Ba5Bi3 (P63/mcm): calculated and measured properties

Density
- expt.: 6.31 g/cm³ (Mn5Si3 type, X-ray diffraction)
- calculated, r²SCAN+rVV10: 6.18 g/cm³
- calculated, r2SCAN: 6.03 g/cm³
- calculated, PBE: 5.99 g/cm³
- calculated, PBEsol: 6.259 g/cm³

Lattice constant c
- expt.: 7.79 Å (Mn5Si3 type, X-ray diffraction)
- calculated, r2SCAN: 7.975 Å
- calculated, PBEsol: 7.76 Å

Lattice constant a
- expt.: 10.13 Å (Mn5Si3 type, X-ray diffraction)
- calculated, PBEsol: 10.17 Å
- calculated, r2SCAN: 10.27 Å